GeH4 + SiH2 → GeH3SiH3 (insertion, gas phase) / ωB97X-D3(BJ) / net atomic charge of Ge in the product from Hirshfeld population analysis: 0.17 e / net atomic charge of Si in the product from Hirshfeld population analysis: 0.21 e
GeCl4 + SiF2 → GeCl3SiClF2 (insertion, gas phase) / ωB97X-D3(BJ) / net atomic charge of Ge in the product from Hirshfeld population analysis: 0.33 e / net atomic charge of Si in the product from Hirshfeld population analysis: 0.43 e
GeCl4 + SiH2 → GeCl3SiH2Cl (insertion, gas phase) / ωB97X-D3(BJ) / net atomic charge of Ge in the product from Hirshfeld population analysis: 0.32 e / net atomic charge of Si in the product from Hirshfeld population analysis: 0.28 e